{"compound": "platinum", "space_group": "Fm-3m", "system": "suspended 0.74 nm diameter [110]-oriented nanowire, 8 atoms/cell", "method": "DFT-PBEsol", "average change in bond distances from the unrelaxed bulk cut to the optimized geometry [%]": -1.6, "maximum wire width measured from nucleus to nucleus [Å]": 5.6}
{"compound": "niobium", "space_group": "Im-3m", "system": "suspended 1.52 nm diameter [100]-oriented nanowire, 33 atoms/cell", "method": "DFT-r2SCAN", "remark": "magnetic here, unlike the bulk, perhaps spuriously", "average change in bond distances from the unrelaxed bulk cut to the optimized geometry [%]": -1.7, "maximum wire width measured from nucleus to nucleus [Å]": 14.3}